crystal & case & functional & remark & C 1s core-level binding energy relative to E_F (calibrated against one experimental peak) [eV] \\
\hline
(2×2)-O_fcc/Ir(111) at θ_O = 0.25 & C atom (in C14H17Ru; bonded to 2 H and 2 C; one of 2 alike) of the adsorbed product of the step Ru(EtCp)2 → C14H17Ru* + H* (Ru(EtCp)2 dissociates at a C-H bond of an ethyl's CH3), coverage 0.98 per nm² & r2SCAN ΔSCF on r2SCAN+rVV10 geometries & its lab check passed, but had no case like this; the product may have lower forms & 283.59 \\